* breakdown of Ir(PF₃)₃ already adsorbed on Al/Ir-terminated IrAl(110) into Ir(PF₃)₂* and PF₃*: harmonic transition-state theory on rev-vdW-DF2 (remark: this method missed its lab check on barriers; a lower path, on which other bonds change too, may exist) lg(k_fwd/s⁻¹) at 200 °C 6.2, lg(k_fwd/s⁻¹) at 300 °C 7.5, lg(k_fwd/s⁻¹) at 400 °C 8.5, log10(k_rev/s⁻¹) at 300 °C, per site at unit coverages -1.1
* one Ta atom on suspended single-layer 1H-WSe₂ with a vacancy cluster of one W plus its six nearest-neighbour Se atoms: rev-vdW-DF2 on r2SCAN+rVV10 geometries (remark: not checked against measurements; may not be converged; the empty opening is metastable; leaving the opening costs more) through-sheet diffusion barrier from where the atom lands 0.51 eV
* Ga₂O₃ (amorphous), O atom (of a hydroxyl; neighbours Ga at 1.90 Å (which has 4 O), Ga at 1.91 Å (5 O); H at 1.014 Å; 1.01 Å from the defect) at an O vacancy holding two H (charge +2; as one H on metal and a hydroxyl; the missing O was bonded to 4 Ga; nearest metals Ga at 1.8 Å, Ga at 2.1 Å, Ga at 2.2 Å, Ga at 2.4 Å and Ga at 3.3 Å): HSE06 on r2SCAN geometries (remark: such values missed their lab check; a learned potential made the glass) ¹⁷O C_Q 5.53 MHz, quadrupolar asymmetry parameter η_Q 0.37
* diamond-cubic germanium (Fd-3m), N_Ge defect, at the measured lattice, charge +1, atom: Ge with 1 N at 2.12 Å and 3 Ge at 2.51 Å, 2.1 Å from the defect: r2SCAN ΔSCF (remark: such values missed their lab check; one k-point can split like atoms by about 0.3 eV; less sure, as charge may have moved towards the hole) Ge 2p core-level binding energy shift from the defect-free crystal 0.78 eV, final-state term of the Ge 2p CLS (referenced to the defect-free bulk) 0.01 eV